Task: estimate the LDA result for an Ag-on-Ru substitution in RuSn2 [No. 140] (1 of 8 replaced).
Answer: density of states within about 0.4 eV of the Fermi level 0.544 states/eV per atom

Task: estimate the PBEsol result for Al2Ga5InN4P4 [No. 1] (remark: doubtful: it relaxed to a cell whose proportions differ from the given one's by over 8%).
Answer: energy of formation -0.32 eV/atom

Task: estimate the HSE12 result for a neutral Al vacancy in ScGa2AlN4 [Amm2] (32-atom cell) (remark: doubtful: the moment doesn't fit the electron count, so bands are partly filled on this k-mesh).
Answer: calculated widest gap near the Fermi level 1.186 eV, calculated gap between filled and empty levels 0.000 eV, net spin moment of the cell 2 μB and largest spin moment on one atom 0.694 μB

Task: estimate the LAK result for BaClSbSr [No. 160] (remark: doubtful).
Answer: mean electron mass 0.45 m_e